According to r2SCAN meta-GGA, the (100) surface of LiPd5Bi2 (Pmma) (remark: on the LiPd2Bi side of (100), next to Pd) has a dissociation barrier of adsorbed CH4 (r2SCAN) of 1.00 eV, a dissociative adsorption barrier of gas-phase CH4 (r2SCAN) of 0.906 eV, a dissociative chemisorption energy of CH4 with fragments on neighbouring sites at the r²SCAN level of 0.56 eV and a r2SCAN saddle-point energy for CH4 dissociation of 0.91 eV.
At the r2SCAN meta-GGA level, inverse spinel NiFe2O4(110) surface (#74) (remark: on (110), C next to Fe, H to Fe and O) shows a dissociation barrier of adsorbed CH4 (r2SCAN) of 0.83 eV, a dissociative adsorption barrier of gas-phase CH4 (r2SCAN) of 0.725 eV and a r2SCAN saddle-point energy for CH4 dissociation of 0.72 eV.
At the r2SCAN meta-GGA level, LiPrP(001) surface (#129) (remark: on (001), next to Pr) shows a dissociation barrier of adsorbed CH4 (r2SCAN) of 0.78 eV, a dissociative adsorption barrier of gas-phase CH4 (r2SCAN) of 0.688 eV, a dissociative chemisorption energy of CH4 with fragments on neighbouring sites at the r²SCAN level of -1.03 eV and a r2SCAN saddle-point energy for CH4 dissociation of 0.69 eV.
According to r2SCAN meta-GGA, Ag2CdSnTe3Se(010) surface (#8) (remark: on (010), C next to Cd, H to Te) has a dissociation barrier of adsorbed CH4 (r2SCAN) of 2.12 eV, a dissociative adsorption barrier of gas-phase CH4 (r2SCAN) of 1.976 eV and a r2SCAN saddle-point energy for CH4 dissociation of 1.98 eV.
According to r2SCAN meta-GGA, Ba2GeTe2Se2(10-1) surface (#11) (remark: on (10−1), nearest to Te) has a dissociation barrier of adsorbed CH4 (r2SCAN) of 3.50 eV, a dissociative adsorption barrier of gas-phase CH4 (r2SCAN) of 3.354 eV and a r2SCAN saddle-point energy for CH4 dissociation of 3.35 eV.
At the r2SCAN meta-GGA level, the (11-20) surface of YAg2Zn3 (P6/mmm) (remark: on the YAg2Zn side of (11−20), C next to Y, H to Y and Zn) shows a dissociation barrier of adsorbed CH4 (r2SCAN) of 1.02 eV, a dissociative adsorption barrier of gas-phase CH4 (r2SCAN) of 0.728 eV, a dissociative chemisorption energy of CH4 with fragments on neighbouring sites at the r²SCAN level of -0.29 eV and a r2SCAN saddle-point energy for CH4 dissociation of 0.73 eV.
According to r2SCAN meta-GGA, LiAcN(110) surface (#129) (remark: on (110), C next to Ac, H to Ac and N) has a dissociation barrier of adsorbed CH4 (r2SCAN) of 0.88 eV, a dissociative adsorption barrier of gas-phase CH4 (r2SCAN) of 0.761 eV and a r2SCAN saddle-point energy for CH4 dissociation of 0.76 eV.
According to r2SCAN meta-GGA, C49-TiSi2(131) surface (remark: on (131), C next to Ti, H to Si and Ti) has a dissociation barrier of adsorbed CH4 (r2SCAN) of 1.10 eV, a dissociative adsorption barrier of gas-phase CH4 (r2SCAN) of 0.95 eV and a r2SCAN saddle-point energy for CH4 dissociation of 0.95 eV.
According to r2SCAN meta-GGA, Y5Pd2Te2(100) surface (#64) (remark: on (100), next to Y) has a dissociation barrier of adsorbed CH4 (r2SCAN) of 0.80 eV, a dissociative adsorption barrier of gas-phase CH4 (r2SCAN) of 0.681 eV and a r2SCAN saddle-point energy for CH4 dissociation of 0.68 eV.
At the r2SCAN meta-GGA level, the (100) surface of Nb3Ir (Pm-3n) (remark: on the Nb2Ir side of (100), next to Nb) shows a dissociation barrier of adsorbed CH4 (r2SCAN) of 0.34 eV, a dissociative adsorption barrier of gas-phase CH4 (r2SCAN) of 0.104 eV, a dissociative chemisorption energy of CH4 with fragments on neighbouring sites at the r²SCAN level of -0.87 eV and a r2SCAN saddle-point energy for CH4 dissociation of 0.10 eV.
At the r2SCAN meta-GGA level, the (10-12) surface of Sc2CoCuSn2 (P3m1) (remark: on the Co side of (10−12), C next to Co and Sc, H to Co) shows a dissociation barrier of adsorbed CH4 (r2SCAN) of 0.84 eV, a dissociative adsorption barrier of gas-phase CH4 (r2SCAN) of 0.606 eV and a r2SCAN saddle-point energy for CH4 dissociation of 0.61 eV.
At the r2SCAN meta-GGA level, YNiGe2(131) surface (#63) (remark: on (131), next to Ni) shows a dissociation barrier of adsorbed CH4 (r2SCAN) of 1.22 eV, a dissociative adsorption barrier of gas-phase CH4 (r2SCAN) of 1.008 eV and a r2SCAN saddle-point energy for CH4 dissociation of 1.01 eV.
According to r2SCAN meta-GGA, Li4Co3Ti3Nb2O16(010) surface (#8) (remark: on the second side of (010), C next to Co, H to Co and O) has a dissociation barrier of adsorbed CH4 (r2SCAN) of 1.30 eV, a dissociative adsorption barrier of gas-phase CH4 (r2SCAN) of 1.085 eV and a r2SCAN saddle-point energy for CH4 dissociation of 1.08 eV.
According to r2SCAN meta-GGA, FeB-type HfB(101) surface (#62) (remark: on the Hf side of (101), next to Hf) has a dissociation barrier of adsorbed CH4 (r2SCAN) of 0.33 eV, a dissociative adsorption barrier of gas-phase CH4 (r2SCAN) of 0.082 eV, a dissociative chemisorption energy of CH4 with fragments on neighbouring sites at the r²SCAN level of -1.77 eV and a r2SCAN saddle-point energy for CH4 dissociation of 0.08 eV.